First-principles data

Formula, Case, Functional, Remark, Result
amorphous In-Ga mixed oxide with a molar In-to-Ga ratio of 1:5, "Ga atom (bonded to 4 O; 2.68 Å from the defect) at interstitial H (charge -1; as H on metal; nearest metals Ga at 1.5 Å, Ga at 2.7 Å, Ga at 2.9 Å, In at 3.2 Å and Ga at 3.3 Å)", HSE06 on r²SCAN geometries, such values missed their lab check; a learned potential made the glass; usually not the lowest form at this charge; includes a lasting rearrangement of the glass, quadrupole coupling C_Q of ⁷¹Ga -22.3 MHz
amorphous Ga-Zn mixed oxide with a molar Ga-to-Zn ratio of 2:1, "Ga atom (bonded to 4 O; 3.85 Å from the defect) at an O vacancy (charge 0; the missing O was bonded to 3 Ga; nearest metals Ga at 1.3 Å, Ga at 1.8 Å, Ga at 2.9 Å, Zn at 3.4 Å and Ga at 3.5 Å)", LAK on r²SCAN geometries, such values missed their lab check; a learned potential made the glass; includes a lasting rearrangement of the glass, quadrupole coupling C_Q of ⁷¹Ga 21.3 MHz
amorphous Ga2O3, "Ga atom (bonded to 4 O; 2.94 Å from the defect) at an O vacancy holding two H (charge +2; as one H on metal and a hydroxyl; the missing O was bonded to 3 Ga; nearest metals Ga at 1.8 Å, Ga at 1.9 Å, Ga at 2.3 Å, Ga at 3.0 Å and Ga at 3.7 Å)", r2SCAN, such values missed their lab check; a learned potential made the glass, quadrupole coupling C_Q of ⁷¹Ga -12.6 MHz; field-gradient asymmetry η 0.80
amorphous Ga-Zn mixed oxide with a molar Ga-to-Zn ratio of 5:1, "Ga atom (bonded to 5 O at 1.87 to 2.04 Å), defect-free, quenched sample 3", r2SCAN, such values missed their lab check; a learned potential made the glass, quadrupole coupling C_Q of ⁷¹Ga 6.2 MHz; field-gradient asymmetry η 0.82
amorphous In-Ga oxide (In:Ga = 1:2), "Ga atom (bonded to 5 O; 2.79 Å from the defect) at an O vacancy (charge +2; the missing O was bonded to 1 In and 2 Ga; nearest metals In at 2.4 Å, Ga at 2.5 Å, Ga at 2.6 Å, Ga at 2.8 Å and Ga at 3.2 Å)", LAK on r²SCAN geometries, such values missed their lab check; a learned potential made the glass; includes a lasting rearrangement of the glass, quadrupole coupling C_Q of ⁷¹Ga -20.7 MHz
"In-Ga-Zn oxide (amorphous, 1:4:1 metal atomic ratio)", "Ga atom (bonded to 4 O at 1.83 to 1.89 Å) (the higher in coupling of 2 such), defect-free, quenched sample 4", HSE06 on r²SCAN geometries, such values missed their lab check; a learned potential made the glass, quadrupole coupling C_Q of ⁷¹Ga 16.3 MHz
amorphous Ga-Zn mixed oxide with a molar Ga-to-Zn ratio of 1:1, "Ga atom (bonded to 4 O at 1.80 to 1.91 Å), defect-free, quenched sample 3", r2SCAN, "such values missed their lab check; a learned potential made the glass; the sign means little, as η is near 1", quadrupole coupling C_Q of ⁷¹Ga 14.6 MHz; field-gradient asymmetry η 0.94